{"compound": "intermetallic Pt5Cu4 (100) surface", "space_group": "I4/mmm, No. 139", "system": "4.0 Å film", "method": "DFT-LDA", "work function [eV]": 5.16}
{"compound": "3R beta-CuCNS", "system": "Sb at the C position, 1 in 8", "method": "r2SCAN meta-GGA", "lattice constant a [Å]": 3.845, "lattice constant c [Å]": 16.45, "mean distance from the doped site to its nearest neighbour [Å]": 1.902, "change in volume per atom [%]": 2.700}
{"compound": "OsKOCl4", "space_group": "P-1, No. 2", "method": "r2SCAN+D3(BJ)", "volume [Å³ per atom]": 22.0}
{"compound": "HgCu2SiSe4", "space_group": "Pmn2_1, No. 31", "system": "Sb at the Hg position, 1 in 4", "method": "HSE06 hybrid DFT", "calculated widest gap near the Fermi level [eV]": 1.083, "calculated gap between filled and empty levels [eV]": 0.000}
{"compound": "titanium indium carbide Ti4In2C", "space_group": "I4_1/amd, No. 141", "system": "(001) surface plane, 19.1 Å film", "method": "r2SCAN meta-GGA", "density of states within about 0.2 eV of the Fermi level [states/eV per atom]": 0.922}
{"compound": "Ag2CdGeS4", "space_group": "Pmn21", "method": "DFT-LDA", "volume [Å³ per atom]": 21.8}
{"compound": "Hg2SiGeS2", "space_group": "Pc, No. 7", "method": "optB88-vdW", "calculated band gap [eV]": 0.00}
{"compound": "magnesium aluminum selenide MgAl2Se4", "space_group": "I-4, No. 82", "system": "neutral Al self-interstitial, 35-atom cell, from the pure elements", "method": "HSE06 hybrid DFT", "remark": "doubtful: it includes the strain energy of another functional's geometry", "defect formation energy [eV]": 3.31}
{"compound": "stannite CZGeS", "space_group": "I-42m, No. 121", "system": "Te at the Zn position, 1 in 5", "expt.": "undoped Cu2ZnGeS4 (stannite, I-42m): band gap 2.25 eV (300 K, direct)", "method": "DFT (PBEsol)", "calculated widest gap near the Fermi level [eV]": 0.441, "calculated gap between filled and empty levels [eV]": 0.441}
{"compound": "Al2GaPAs2", "space_group": "Immm, No. 71", "method": "SevenNet-l3i5 (machine-learned potential)", "volume [Å³ per atom]": 18.0}
{"compound": "Al3GaPAs3", "space_group": "Amm2, No. 38", "system": "In at the Al position (next to 4 As), 1 in 18", "method": "HSE06 hybrid DFT", "calculated widest gap near the Fermi level [eV]": 1.931, "calculated gap between filled and empty levels [eV]": 1.931}
{"compound": "Zr5Sn3", "space_group": "P63/mcm", "method": "DFT (PBEsol)", "density of states within about 0.4 eV of the Fermi level [states/eV per atom]": 0.643}
{"compound": "intermetallic Au2SnBi", "system": "thin film exposing the (001) face, about 8 Å thick ({10-10} on the underlying hexagonal axes), with Sb for the outermost Bi", "method": "HSE06 hybrid DFT", "calculated band gap [eV]": 0.00}
{"compound": "magnesium zirconium antimonide MgZrSb2", "space_group": "P-3m1, No. 164", "method": "DFT-LDA", "remark": "doubtful: it includes the strain energy of another functional's geometry", "energy of formation [eV per atom]": -0.53}
{"compound": "intermetallic YPt2In", "system": "thin film exposing the (010) face, about 9 Å thick (on the ordered crystal's own axes)", "method": "v2-sregTM", "density of states within about 0.2 eV of the Fermi level [states/eV per atom]": 0.449}
{"compound": "strontium platinum zinc germanide SrPt2ZnGe", "system": "thin film exposing the (100) face, about 9 Å thick (on the ordered crystal's own axes), with Ni for the outermost Pt", "method": "HSE06 hybrid DFT", "remark": "doubtful", "density of states within about 0.2 eV of the Fermi level [states/eV per atom]": 0.341}
{"compound": "gadolinium vanadium oxide GdVO3", "space_group": "Pnma, No. 62", "system": "(100) surface plane, 5.6 Å film", "method": "HSE06 hybrid DFT", "remark": "not the ground state; doubtful", "calculated band gap [eV]": 2.09}
{"compound": "Pt3Ti2S5Se5", "space_group": "P1, No. 1", "system": "Sc at the Ti position (next to 3 S and 3 Se), 1 in 4", "method": "rVV10", "substitution energy [eV]": -0.78}
{"compound": "In4CdAs4Se", "space_group": "R3m, No. 160", "system": "Ge at the As position (site 1 of 4), 1 in 16", "method": "DFT-LDA", "remark": "doubtful", "net spin moment of the cell [μB]": 0.047, "largest spin moment on one atom [μB]": 0.008}
{"compound": "intermetallic Y4Rh3Pd", "space_group": "P4/mmm, No. 123", "system": "neutral vacant Pd site, 32-atom cell", "method": "r2SCAN meta-GGA", "density of states within about 0.4 eV of the Fermi level [states/eV per atom]": 0.498}
{"compound": "Fe2SiGe", "space_group": "P2_1, No. 4", "method": "r2SCAN+rVV10", "remark": "doubtful: it includes the strain energy of another functional's geometry", "energy of mixing from FeSi and FeGe in the P213 structure [meV/atom]": 33.84}
{"compound": "WTiO4", "space_group": "Pmc21", "system": "(110) surface, 3.6 Å film", "method": "BLYP", "calculated band gap [eV]": 0.37}
{"compound": "intermetallic Ni2AuSn4", "space_group": "R-3m, No. 166", "system": "Pd at the Au position, 1 in 4", "method": "r2SCAN meta-GGA", "density of states within about 0.4 eV of the Fermi level [states/eV per atom]": 0.346}
{"compound": "Nb5Ge3", "space_group": "Fmmm", "system": "Ir substituting for Ge (10-fold site), 1 in 12", "method": "vdW-DF3-opt1", "density of states within about 0.4 eV of the Fermi level [states/eV per atom]": 0.493}